Calculations on dichlorobis(cyclopentadienyl)hafnium adsorbed on a full inhibitor layer of (dimethylamino)trimethylsilane (bound by SiMe3(NMe2) + H* → SiC3H9* + C2H7N; 2.8 per nm²), less one molecule per cell, on amorphous SiO2 with 4.1 OH/nm² (supercell area 1.45 nm², p_gas = 10 Pa) with transition-state theory on rev-vdW-DF2//r2SCAN+rVV10 (remark: not checked against measurements; one patch of a glass that a learned potential made; the slab has a lower form; with estimated vibrations) yield a log10 of the equilibrium fractional coverage by the intact molecule, ignoring reactions (250 °C) of -7.4.